Simulation summary

Within r²SCAN molecular dynamics, one impact of a neutral 25 eV Ar atom on bare Si(111), with adatoms and rest atoms (2×2) (straight down the normal, aimed 1.28 Å off the Si atom sitting 1.3 Å below the top and 1.35 Å off the Si atom sitting 1.8 Å below the top, slab at 0 K, depth measured downward from the host's highest atom, negative above) (remark: one trajectory, not a mean) is found to have a slab KE at t = 34.5 fs of 6.04 eV, a slab KE at t = 45 fs of 8.84 eV, a slab KE at t = 87.2 fs of 6.29 eV, a slab KE at t = 165.2 fs of 5.30 eV, a slab KE at t = 237.2 fs of 5.02 eV and a slab KE at t = 288.2 fs of 4.87 eV.